Calculated properties

Calculations on the gas-phase dissociative electron attachment e⁻ + Hf(iPr)Cl3 → HfCl3⁻ + iPr with ωB97M-V//ωB97X-D3(BJ) (remark: not checked against measurements) yield a minimum energy thermochemically required for the reaction at 0 K of 1.70 eV.